- ordered Si0.5Ge0.5 (R-3m, No. 166), Ge-site Mg (Mg_Ge), 1 in 14: r²SCAN energy of substitution 1.9 eV